First-principles data

At the r2SCAN+U level, alluaudite-like AgNi₃H₂P₃O₁₂ shows a H–O nearest-neighbor distance of 1.05 Å, a P–O nearest-neighbor distance of 1.53 Å, a Ni–O nearest-neighbor distance of 2.04 Å and an Ag–O nearest-neighbor distance of 2.37 Å.
At the r2SCAN+rVV10 level, CeCdBr6 (space group C2/m) shows a Bader partial charge averaged over Ce sites of 2.05 e, a Bader partial charge averaged over Cd sites of 1.10 e and a Bader partial charge averaged over Br sites of -0.52 e.